1. Si (silicon), complex of substitutional Se and substitutional S (Se_Si–S_Si), global-minimum configuration found for each charge state: HSE06 (1+/2+) thermodynamic transition level above the valence band edge 0.77 eV, pressure coefficient of the energy separation from the VBM up to the (+2/+1) level -9 meV/GPa, pressure coefficient of EC − ε(+2/+1) -8 meV/GPa
2. V2N (divanadium nitride) (P-31m), Li diffusion via vacancies, substituting for V, as a complex with a vacant V site: PBEsol on r2SCAN geometries (remark: the same calculation in r2SCAN missed its lab check; a structure wasn't relaxed in its final electronic state) Ea for diffusion at constant cv 2.58 eV
3. InF3(01-12), reaction In(NMe3)* + NMe3(g) → In(NMe3)2* at a top In atom (originally bonded to 6 F), 1.17 nm² cell: HSE06-D3(BJ)//r2SCAN+rVV10 (remark: not checked against measurements; a state may be metastable) ΔE_uptake of the ligand 0.45 eV
4. Si(111) with an overlayer of SiO2, O atom (bonded to 1 H at 0.99 Å and 2 Si at 1.75 to 1.86 Å; bonded to the added H; 0.9 Å into the amorphous SiO2 from the interface) at interstitial H (charge +1; 1.4 Å into the amorphous SiO2 from the interface) in a stack: HSE06 ΔSCF (remark: atoms' shifts narrowly missed their lab check; one small model of the interface) defect-induced shift in the O 1s binding energy of the same atom 3.30 eV
5. aqueous [Mg(C3H3O4)(H2O)4]⁺ ion, octahedral, singlet, ligand bound by 2 carboxyl O, protonated at carboxyl O; ligand, in any protonation state: malonate: B3LYP-D4/C-PCM with no outer waters min. Mg–O bond length (ligand carboxyl O) 2.012 Å, longest Mg–O(carboxyl) bond length 2.093 Å, shortest Mg–O(water) distance 2.083 Å, max. magnesium–water bond length r(Mg–Ow) 2.097 Å
6. polar orthorhombic (Pca21) ZrO2 with Sc on 12.5% of the cation sites and Mo on 6.25% of the cation sites, stress-free, one quasi-random Zr26Sc4Mo2O64 cell: LDA ⟨ε^S⟩, static relative permittivity 26.0, κ along the long axis a (static, fixed strain) 21.8, static dielectric constant along b at fixed strain 28.2, static relative permittivity εr along the polar c-axis at constant strain 28.1
7. α-cristobalite SiO2(101) with 4.9 single silanols per nm², band of the Si-O stretch of O bonded to Ru and Si (one mode per cell) at the reacting site before the step O-Ru(EtCp)* + N2H4 → O-Ru(NHNH2)* + EtCpH (earlier: Ru(EtCp)(dmpd) binds at O-H and loses dmpd as Hdmpd; dmpd = 2,4-dimethylpentadienyl), 1.6 nm² cell: r2SCAN+rVV10 mean bond distance of the stretching bonds 1.591 Å, longitudinal Cartesian force constant between the bonded atoms 31.1 eV/Å², relative weight of the specified vibration in the band 60 %
8. CoSi2(111) (bare, Si-Co-Si termination), Cl atom (bonded to Mo) of intact adsorbed MoCl5, adsorbed at an areal density of 0.91/nm²: r2SCAN+rVV10 (remark: at best metastable, as a reacted form is lower) Cl–Mo bond length 2.34 Å, height along the surface normal, measured from the adsorbate-free slab's topmost heavy atom 4.3 Å
9. adsorbate-free W (110) facet, surface W atom (bonded to 10 W, and to O of the adsorbate; 0.3 Å above the adsorbate-free surface's top heavy atom) beside intact adsorbed O2, adsorbed at an areal density of 0.88/nm²: PBEsol ΔSCF on r2SCAN+rVV10 geometries (remark: its lab check passed, but had no case like this; at best metastable, as a reacted form is lower) W 4f7/2 BE (vs. EF, one-point calibration to experiment) 31.55 eV, W 4f7/2 relative binding energy (substrate line set to zero) 0.16 eV
10. V_In near the Al2O3/In-terminated InP(001) interface, depth 0.2 Å into InP from interface 1 (top cation-terminated InP(001)/Al2O3 interface), bonded to 3 O and 2 P: TASK (remark: one site in one model; the defect moves or rebonds away from this site; includes a wider rearrangement of the stack; the same calculation in HSE06 missed its lab check) thermodynamic charge transition level ε(+3/+1) referenced to the InP valence band maximum 0.67 eV
11. C (Fd-3m), Nb on C's site, charge 0, spin 1/2, about D2d symmetry, nucleus: Nb with 12 C at 1.89 to 2.59 Å, part of the defect and with the most spin: DD-PBE0 on HSE06 geometries (remark: not checked against measurements) eQV_zz/h of the ⁹³Nb nucleus -58.3 MHz
12. 4-atom rhenium cluster on the (0001) surface of titanium, most stable of the structures adsorbed flat: PBEsol (remark: the program warned about an electronic state; the slab's magnetism may be an artefact) shortest Re-Re distance in the cluster 2.51 Å, shortest interatomic distance to Ti in the surface 2.40 Å, cluster net spin magnetic moment from Hirshfeld analysis 0.0 Bohr magnetons, adhesion energy relative to the free cluster frozen in its supported geometry (positive = bound) 18.65 eV
13. amorphous Y2O3 network, one Ar atom, most favorable site in one cell, center to nearest glass atom 1.41 Å before insertion, shortest contact after insertion 2.78 Å for Ar–Y, no thermal motion: r2SCAN+rVV10 (remark: a learned potential made the glass; bonds of the glass change) highest harmonic vibrational wavenumber of the guest in the rigid glass 200 cm-1, 2nd highest harmonic eigenfrequency of the guest with the glass immobilised 160 cm-1, harmonic vibrational frequency of the guest's 3rd highest mode with the glass atoms frozen 150 cm-1
14. GaSb (gallium antimonide) (F-43m), shear plane (111), shear direction [1-10], remaining stresses zero: r²SCAN E_strain at shear strain γ = 21% 101.6 meV atom⁻¹, E_strain at shear strain γ = 24.5% 132.0 meV atom⁻¹, E_strain at shear strain γ = 28% 163.5 meV atom⁻¹, E_strain at shear strain γ = 31.5% 195.2 meV atom⁻¹, E_strain at shear strain γ = 35% 225.7 meV atom⁻¹
15. AlMe2(OiPr) adsorbed on bare Cu2O(111), coverage 0.81 per nm², reacted: split into AlC4H10O (on Cu and O) and CH3 (on O), 1 Al-C bond opened: HSE06-D3//r2SCAN+rVV10 (remark: not checked against measurements; counts from the monomer, though the vapour can be largely dimers; other products may be lower) E_ads for reactive adsorption from the gas phase (negative if exothermic) -4.05 eV
16. GaN (P63mc), recoiling Ga atom, wurtzite structure, bonded to 4 N, 192-atom cell at 0 K, kicked along [0.91 -0.22 -0.69 -1], 48° from pointing at a bonded neighbour, on a line that passes 0.9 Å from the N atom 4.5 Å ahead: r2SCAN molecular dynamics max. PKA displacement (E_PKA = 29.7 eV) 4.59 Å
17. amorphous indium gallium oxide with an atomic In:Ga ratio of 2:1, O atom (bonded to 1 In and 2 Ga; 2.88 Å from the defect) at an O vacancy holding one H (charge +1; as H on metal; the missing O was bonded to 2 In and 2 Ga; nearest metals Ga at 1.8 Å, In at 2.2 Å, Ga at 2.3 Å, In at 2.4 Å and Ga at 3.4 Å): LAK on r2SCAN geometries (remark: such values missed their lab check; a learned potential made the glass; the structure isn't a minimum in HSE06; the sign means little, as η is near 1) ¹⁷O QCC (C_Q) 4.69 MHz
18. 4H-SiC (P63mc), Al on Si's site next to C on Si's site, in its lowest form at each charge: r²SCAN (remark: not checked against measurements) relaxation volume in charge state 0 -6.3 Å^3, slope of the defect formation energy versus biaxial strain in the (001) plane (tensile positive) for charge state 0 181 meV/%, rate of change of the formation energy with uniaxial-stress tensile strain along [100], q = 0, lowest value over orientations 46 meV/%, highest slope of formation energy vs. tensile strain among defect orientations, uniaxial stress along [100], charge 0 117 meV/%
19. Ni3Si (trinickel silicide) (Pm-3m), Au in solid solution, Δμi ≤ 0 and vacancy E_f ≥ 0 as the only bounds on the rich limits, no limits from other compounds: optB86b-vdW on r2SCAN geometries (remark: the same calculation in r2SCAN missed its lab check; this route is in doubt) activation energy for Ni-vacancy-mediated diffusion at equilibrium under Ni-rich conditions, referenced to the most stable site 2.61 eV, Si-rich equilibrium activation enthalpy of diffusion via V_Ni, with its most stable site as the zero of energy 1.79 eV
20. Sn (I41/amd), white-tin-type structure, in tension along [100], other stresses relaxed: RPBE (remark: so low a stress is rough, and there may be a later peak; the structure may change to another form before the highest stress) true stress at 1.38% tensile strain 0.09 GPa, true stress at 1.75% tensile strain 0.10 GPa
21. oxygen interstitial in a-InGaZnO4, at a site where it rests at charge 0 as a peroxide ion, with O bonded to Ga at 1.87 Å, Zn at 2.24 Å, and O bonded to Zn at 2.02 Å, Zn at 2.17 Å, In at 2.31 Å: HISS (remark: a learned potential made the glass; not checked against measurements, and a related check on crystals missed; a single hole may be bound too weakly; one site in one model; includes a lasting rearrangement of the glass) U_eff -0.83 eV
22. amorphous indium zinc oxide with an atomic In:Zn ratio of 2:1, 48 In atoms, quenched sample no. 7, free of defects: r²SCAN (remark: not checked against measurements; a learned potential made the glass) standard deviation of the initial-state In 1s core-level shift across atoms 0.26 eV, initial-state min(EB) − ⟨EB⟩ for In 1s -0.56 eV, max. initial-state In 1s BE shift (vs. the mean of these In atoms) 0.75 eV
23. reaction 2 Co(tmeda)Cl2(g) + 13 AlH3(N(CH3)3)(g) → Co2Al9(s) + 4 AlCl(g) + 13 N(CH3)3(g) + 4 C2H4(g) + 4 HCN(g) + 51/2 H2(g), tmeda: tetramethylethylenediamine: rev-vdW-DF2 (remark: this method missed its lab check, putting depositions too far uphill) reaction energy from total electronic energies 10.08 eV, reaction free energy at 200 °C with each gas at 1 bar -15.31 eV, reaction free energy at 300 °C with each gas at 1 bar -19.95 eV, reaction free energy at 400 °C with each gas at 1 bar -24.63 eV
24. reaction H2* → 2 H* on Al/Co-terminated CoAl(110) precovered with 7.7 Cl per nm², 0.91 nm² of surface per periodic cell: optB88-vdW//rev-vdW-DF2 (remark: the same calculation in rev-vdW-DF2 missed its lab check on clean surfaces' barriers; the program warned about an electronic state; the clean surface's value is doubtful; it binds differently on the clean surface) coverage-induced shift of the transition-state energy from its clean-surface value, both relative to the gas phase 1.19 eV